First-principles data

We ran DFT-r2SCAN on AcSbSiO6 (space group P312) and found that its net magnetic moment μ is 0.00 Bohr magnetons per atom.
When Li3EuCu5 (space group R32) is calculated with DFT-r2SCAN, the volumetric mass density is 5.83 g cm⁻³, the E$_{compound}$ − E$_{competing}$ phases is 38 meV atom⁻¹, the cohesive energy of the solid is 2.97 eV/atom and the DOS at E$_{F}$ is 0.43 per eV per atom.
We ran DFT-PBE on CrIr$_{3}$ (space group Pm-3m) (no spin) and found that its volumetric mass density is 18.90 g cm⁻³, its cohesive energy of the solid is 6.71 eV/atom and its DOS at E$_{F}$ is 1.12 per eV per atom.
When BaFeSi (space group P6$_{3}$/mmc) is calculated with DFT-r2SCAN, the atomic volume is 26.4 A^3/atom.